Computed values

With PBEsol on HSE06 geometries, we obtain for F on O's site next to interstitial F in InGaZnO4 [P2/m] (Ga and Zn ordered in rows, charge +2, spin 1, on the O site with 2 Ga and 2 Zn at a mean 1.99 Å, about C1 symmetry, nucleus: O with 1 Ga at 1.90 Å and 2 Zn at 2.00 Å, 6.61 Å from the atom with the most spin) (remark: the defect's images may have set the spin's place) a ¹⁷O isotropic hyperfine coupling constant of -20.8 MHz, a ¹⁷O anisotropic HFCC A_aniso (A∥ = A_iso + 2A_aniso) of -28.1 MHz, a ¹⁷O C_Q of -4.66 MHz and a Voronoi spin population of the atom of 0.358 electrons.
With PBEsol ΔSCF on r2SCAN+rVV10 geometries, we obtain for a C atom (in C7H8OSi; bonded to 2 C and Si) of the adsorbed product of the step O-H* + O-SiPh(OMe)2* → (O)2SiPh(OMe)* + MeOH (earlier: SiPh(OMe)3 binds at O-H and loses OMe as MeOH) on amorphous SiO2 with 4.1 OH per nm² (coverage 0.69 per nm²) (remark: not checked against measurements; one small patch, and a learned potential made the glass; the surface is metastable, as it has a lower form; the product may have lower forms) a core-level C 1s binding-energy shift (relative to C bonded to 2 C and Si in gaseous SiPh(OMe)3) of 0.28 eV.